[DFT-HSE06] Cu2ZrS3 in C2/m: E_f = -1.05 eV/atom
[DFT-HSE06] Ag4ZrSc in #123: volume per atom = 18.9 A^3/atom
[PET-OMat-S+D3(BJ) (machine-learned potential)] Ba3PtO4 in I4/mmm, -0.5% biaxial strain in the (001) plane: volume per atom = 18.3 A^3/atom
[r2SCAN-L] Pt4Nb3 in #139: E_f = -0.60 eV/atom
[DFT-PBEsol] ordered CsCdBr0.5Cl2.5 in #8: lowest zone-center optical phonon frequency (negative if imaginary) = 36.52 cm^-1, mean clamped-ion dielectric constant = 3.452, n∞ (orientational average) = 1.858
[GW (G0W0@PBEsol)] K3InBr4 in I4/mmm, +3.6% biaxial strain in the (001) plane: computed energy gap = 4.13 eV
[DFT-PBEsol] scandium orthoniobate (ScNbO4) in #15 (remark: doubtful): directional harmonic mean hole mass ⟨1/mh*⟩⁻¹ = 2.258 m0
[DFT-PBEsol] Ba3OS2 in #164: volume per atom = 27.6 A^3/atom